DFT results

At the r²SCAN+rVV10 level, the etch step (*O)3Si(CH3) + H2O(g) → (*O)2Si(CH3)(OH) + *OH (H2O breaking the Si-O back bond) on α-cristobalite SiO2(101) with 4.9 Si-CH3 per nm² (1.63 nm² cell) (remark: this method missed its lab check on barriers; a lower path may exist) shows an E_act (adsorbed reactants → TS) of 1.83 eV, a TS energy relative to isolated reactants of 1.42 eV, a backward activation energy Ea,b of 0.43 eV and an Ea,overall (largest value of later-state energy minus earlier-state energy) of 1.83 eV.

According to rev-vdW-DF2//r²SCAN+rVV10, the etch step (*Ge)3GeCl + HF(g) → (*Ge)3GeF + HCl(g) (HF replacing Cl) on Cl/Ge(111) at a coverage of one Cl on every top-layer Ge atom (1.25 nm² surface cell) (remark: r2SCAN+rVV10 missed its lab check on barriers) has an E_act (adsorbed reactants → TS) of 1.04 eV, a TS energy relative to isolated reactants of 0.91 eV and a backward barrier from the surface-bound products of 0.74 eV.

At the rev-vdW-DF2//r²SCAN+rVV10 level, the reaction N-H* + TiBr4 → N-TiBr3* + HBr on non-crystalline Si3N4 with 4.3 surface NH2 and 4.3 surface NH per square nanometer (1.16 nm² supercell) (remark: r2SCAN+rVV10 missed its lab check on barriers; includes a surface proton's move; its edge-sharing tetrahedra may be unusually reactive; one patch of a glass that a learned potential made; the saddle may be that of another motion; the slab has a lower form) shows a surface reaction barrier starting from the adsorbed state of 1.12 eV.

At the rev-vdW-DF2//r²SCAN+rVV10 level, the etch step COF2(g) → COF (on 2 Si) + F (on 1 Si) (COF2 breaking its C-F bond) on bare Si(100), with buckled dimers (p(2×2)) (1.18 nm² cell) (remark: not checked against measurements) shows an E(TS) − E(adsorbed state) of 0.36 eV, a transition state energy with respect to the separated reactants of -1.09 eV and an activation barrier in the reverse direction of 1.81 eV.

At the r²SCAN+rVV10 level, the reaction O-H* + SiH2(NEt2)2 → O-SiH2(NEt2)* + HNEt2 (first ligand exchange) on m-ZrO2(-111) surface hydroxylated with 4.5 bridge-bonded OH per nm² (1.33 nm² surface cell) (remark: this method missed its lab check on barriers; a higher saddle may lie on the way) shows a barrier height referenced to the adsorbed state of 0.38 eV, an ETS relative to separated reactants of -1.49 eV and an overall reaction barrier, maximum energy rise from any state to a subsequent state, including product desorption of 1.31 eV.

At the RPBE//r²SCAN+rVV10 level, the reaction Hf(NMe2)4 → Hf(NMe2)3* + NMe2* (dissociative adsorption) on clean (0001) surface of Ru (1.01 nm² surface cell) (remark: r2SCAN+rVV10 missed its lab check on barriers; crowded by its periodic images) shows a barrier height referenced to the adsorbed state of 0.64 eV, an ETS relative to separated reactants of 1.00 eV, a ΔE‡_rev of 0.08 eV and an overall kinetic barrier (largest cumulative energy climb between any state and a later one) of 1.00 eV.

At the HSE06-D3(BJ)//r²SCAN+rVV10 level, the reaction O-H* + SiMe3Cl → O-SiMe3* + HCl (first ligand exchange) on hydroxylated m-HfO2(-111) (2.3 terminal OH nm⁻², 2.3 bridging OH nm⁻²) (1.31 nm² surface cell) (remark: r2SCAN+rVV10 missed its lab check on barriers; a lower path may exist; the saddle may be that of another motion) shows an activation energy referenced to an intermediate of 1.08 eV, an ETS relative to separated reactants of -0.12 eV, a reverse barrier from an intermediate of 1.65 eV and an overall reaction barrier, maximum energy rise from any state to a subsequent state, including product desorption of 1.27 eV.

At the ωB97M-V//r²SCAN+rVV10 level, the ligand transfer F* + Hacac → acac* + HF, which hands acac to a top Al atom (originally bonded to 2 O and 2 F) on α-Al2O3(0001) slab with a fluorinated surface holding 10.2 F per nm² (1.37 nm² surface cell) (remark: r2SCAN+rVV10 missed its lab check on barriers; the starting site has a lower form) shows an E(TS) − E(adsorbed state) of 0.80 eV, a transition state energy with respect to the separated reactants of -1.12 eV and a backward barrier from the adsorbed product state of 0.68 eV.

At the r²SCAN+rVV10 level, the reaction O-H* + O-Sn(NMe2)3* → (O)2Sn(NMe2)2* + HNMe2 (later ligand exchange; following O-H* + Sn(NMe2)4 → O-Sn(NMe2)3* + HNMe2; the grafted Sn is bonded to one O and one OH of the surface) on hydroxylated β-Ga2O3(010), with 5.8 terminal OH and 5.8 bridging OH per nm² (1.37 nm² cell) (remark: this method missed its lab check on barriers; a higher saddle may lie on the way) shows an Ea from the start of the path of 0.24 eV, a backward barrier from the adsorbed products of 0.41 eV and an overall reaction barrier, maximum energy rise from any state to a subsequent state, including product desorption of 1.66 eV.

According to RPBE//r²SCAN+rVV10, the reaction Ru(tmm)(CO)3 → Ru(tmm)(CO)2* + CO* (Ru(tmm)(CO)3 = tricarbonyl(trimethylenemethane)ruthenium) on bare cobalt(0001) (0.84 nm² supercell) (remark: r2SCAN+rVV10 missed its lab check on barriers; the adsorbed molecule has a nearly broken bond) has a surface reaction barrier starting from the adsorbed state of 0.39 eV.

According to RPBE//r²SCAN+rVV10, the ligand transfer F* + AlCl(CH3)2 → CH3* + AlFCl(CH3), which hands CH3 to a top Ga atom (originally bonded to 5 F) on GaF3(01-12), fivefold site (2.01 nm² surface cell) (remark: r2SCAN+rVV10 missed its lab check on barriers) has an E(TS) − E(adsorbed state) of 0.87 eV, a transition state energy with respect to the separated reactants of -0.19 eV, a backward barrier from the adsorbed product state of 0.83 eV and an overall activation energy with desorption included, taken as the largest climb from any state to a later one of 0.87 eV.

At the rev-vdW-DF2//r²SCAN+rVV10 level, the reaction N-H* + SiMe3(NMe2) → N-SiMe3* + HNMe2 (SiMe3(NMe2) = (dimethylamino)trimethylsilane) on NH2/NH3-terminated AlN(0001), with NH2 on 3/4 and NH3 on 1/4 of the topmost Al atoms (1.00 nm² supercell) (remark: r2SCAN+rVV10 missed its lab check on barriers; a lower path may exist; the polar slab has an unscreened field) shows a surface reaction barrier starting from the adsorbed state of 2.61 eV and an ETS relative to the separated reactants of 2.06 eV.